compound; symmetry; case; theory; remark; result
MgGeN2; R3m; -; HSE06; -; softest optical mode frequency at q = 0 (negative if unstable) 162.2 cm^-1
Ba2CdF6; P-3m1; -; r²SCAN+D4; -; "softest optical mode frequency at q = 0 (negative if unstable) -121.1 cm^-1; average high-frequency dielectric constant 2.558; static refractive index n(0) averaged over directions 1.599; optical anisotropy Δn (n_e − n_o) 0.009"
BaGa3Al; I4mm; -; PBEsol; -; "softest optical mode frequency at q = 0 (negative if unstable) 63.33 cm^-1; phonon-limited in-plane resistivity ρ_ab at 300 K 17.97 uOhm cm; c-axis ρ_e-ph at 300 K 35.15 uOhm cm; λ 0.421; average distance an electron travels between collisions at 300 K 8.880 nm"
SrRhGa; P4/nmm; (001) biaxial strain, ε = -0.75%; r2SCAN; -; softest optical mode frequency at q = 0 (negative if unstable) 92.93 cm^-1
La2CoSn; R3m; (11-20) biaxial strain, ε = -1.6%; PBEsol; -; softest optical mode frequency at q = 0 (negative if unstable) 81.64 cm^-1
W2VMoC4; R3m; -; PBEsol; -; softest optical mode frequency at q = 0 (negative if unstable) 55.48 cm^-1
W3MoS5Se3; P3m1; uniaxial [11-20] strain of +1.6%; CHGNet 0.3.0+D3(BJ) (machine-learned potential); -; softest optical mode frequency at q = 0 (negative if unstable) 11.74 cm^-1
Pt2Cu3; R-3m; -; PBEsol; -; softest optical mode frequency at q = 0 (negative if unstable) 47.37 cm^-1
Sr3SeO6; R-3; -; PBEsol; -; "softest optical mode frequency at q = 0 (negative if unstable) 89.76 cm^-1; average high-frequency dielectric constant 3.901; static refractive index n(0) averaged over directions 1.975; optical anisotropy Δn (n_e − n_o) -0.016"
SnPbGe2Si8; P1; -; PET-OMat-S (machine-learned potential); -; softest optical mode frequency at q = 0 (negative if unstable) 53.67 cm^-1
CsScGeBr6; P312; [11-20], [0001] shear strain component = +3%; r2SCAN; -; "softest optical mode frequency at q = 0 (negative if unstable) 21.12 cm^-1; average high-frequency dielectric constant 3.357; static refractive index n(0) averaged over directions 1.832"
NbAs2; C2/m; (100) in-plane biaxial strain of +3%, no out-of-plane cell relaxation; PET-OMat-S (machine-learned potential); -; softest optical mode frequency at q = 0 (negative if unstable) 112.6 cm^-1
HfIrRhNi; Pmmm; -; PBEsol; -; "softest optical mode frequency at q = 0 (negative if unstable) 124.3 cm^-1; λ 0.309; average distance an electron travels between collisions at 300 K 7.130 nm"
PbCdSe2; R-3m; uniaxial [0001] strain of -1%; PBEsol; -; "softest optical mode frequency at q = 0 (negative if unstable) 63.74 cm^-1; orientation-averaged phonon thermal conductivity at 300 K 1.440 W m⁻¹ K⁻¹; κ_ph(300 K) perpendicular to the c axis 1.356 W m⁻¹ K⁻¹; κ_L,c(300 K) 1.609 W m⁻¹ K⁻¹; lattice thermal conductivity (κ_xx + κ_yy + κ_zz)/3 at 300 K with one isotope per element 1.445 W m⁻¹ K⁻¹"
Mg5TaO6; C2/m; -; PBEsol; doubtful: a missing or small moment may come from starting with too little spin, or none; softest optical mode frequency at q = 0 (negative if unstable) 168.5 cm^-1
BaEu4La; P4/mmm; -; HSE06; -; softest optical mode frequency at q = 0 (negative if unstable) 25.17 cm^-1